First-principles data

| Crystal | System | Theory | Remark | E_elec(products) − E_elec(reactants) [eV] | ΔG at 200 °C with each gas at 1 bar [eV] | ΔG at 300 °C with each gas at 1 bar [eV] | ΔG at 400 °C with each gas at 1 bar [eV] |
|---|---|---|---|---|---|---|---|
| the reaction Ru(cymene)(chd)(g) + 2/3 O3(g) → Ru(s) + cyclo[C(C(CH2)(CH3))CHCHC(CH3)CHCH](g) + C6H6(g) + 2 H2O(g) | chd: 1,3-cyclohexadiene, cymene: p-cymene | rev-vdW-DF2 | this method missed its lab check, putting depositions too far uphill | -5.28 | -7.24 | -7.63 | -8.02 |
| reaction Ni(Me-amd)2(g) + 4 O2(g) → Ni(s) + 4 CO2(g) + 4 HCN(g) + 7 H2(g) | Me-amd: N,N'-dimethylacetamidinate | rev-vdW-DF2 | this method missed its lab check, putting depositions too far uphill | -9.07 | -16.86 | -18.15 | -19.46 |
| the reaction Mo(N(CH3)2)4(g) + 2 CH3CH2I(g) → Mo(s) + HN(CH3)2(g) + 2 CH2CHI(g) + 2 C2H6(g) + 2 CH2NH(g) + NH3(g) | - | rev-vdW-DF2 | this method missed its lab check, putting depositions too far uphill | 2.21 | -1.81 | -2.58 | -3.34 |